Computed values

crystal & space group & system & theory & remark & result & experimental value \\
\hline
CsPbSb & P63mc & - & DFT (LDA) & - & elastic constant C13 15.91 GPa; elastic constant C33 40.04 GPa; elastic constant C44 16.62 GPa; Poisson's ratio (Hill average) 0.270; longitudinal speed of sound in a polycrystal 2.574 km/s; transverse speed of sound in a polycrystal 1.445 km/s & - \\
Ga2AlIn2N5 & R3m & - & DFT-PBEsol & - & mean electron mass 0.09 m_e & - \\
B20 CoSi & P213 & +1.2% uniaxial strain along [110] & HSE12s & - & computed band gap 0.00 eV & - \\
PdPt₃Sn₄ & Pm & - & DFT-r2SCAN & - & mean distance from Pd to its 10 nearest neighbours 2.912 Å; mean distance from Pt to its 10 nearest neighbours 2.914 Å & - \\
NaPH₂ & Imm2 & - & DFT-HSE06 & - & computed smallest direct gap 3.030 eV & - \\
BaWSe₄ & I4₁/amd & - & DFT-r2SCAN & doubtful & mean electronic relative permittivity 5.015; long-wavelength refractive index (mean over directions) 2.239 & - \\
Pd & - & -0.75% biaxial strain in the (111) plane & DFT (LDA) & - & computed band gap 0.00 eV & unstrained Pd (Fm-3m): band gap 0 eV (a metal, no gap) \\
YSbV₂O₈ & I4̄m2 & - & PET-OMat-S (machine-learned potential) & - & lowest optical phonon at the zone centre (negative if imaginary) -86.86 cm⁻¹ & - \\
WRu & P-1 & - & DFT-HSE06 & - & computed band gap 0.00 eV & WRu (phase not stated): band gap 0 eV (a metal, no gap) \\
Ag2ZnSnS4 & Pc & +1.5% biaxial strain in the (001) plane, other dimensions held & HISS+SOC & - & computed smallest direct gap 2.396 eV; energy relative to the unstrained cell 4.300 meV/atom; mean in-plane stress, positive in tension 1.926 GPa & - \\
GeSiC & P3m1 & at 6 GPa & PET-OMat-S (machine-learned potential) & - & volume 13.5 Å³/atom & - \\
K₂TlAsBr₆ & R3 & on the lattice of K2TlAsCl6 & DSH & - & computed smallest direct gap 2.056 eV & - \\
Bi₂Si₂O₇ & C2/m & at 12 GPa & DFT-PBEsol & - & volume 11.8 Å³/atom & - \\
CaLiP & P6₃/mmc & - & MACE-MPA-0 (machine-learned potential) & without LO-TO splitting & top optical phonon 422 cm-1 & - \\
ordered Cd₀.₈Zn₀.₂Se₀.₂Te₀.₈ & I4̄m2 & - & DFT-PBEsol & doubtful & static permittivity 12.0 & - \\
MgGe3S2Se2 & R-3m & - & DFT-HSE06 & - & energy of formation -0.46 eV/atom & - \\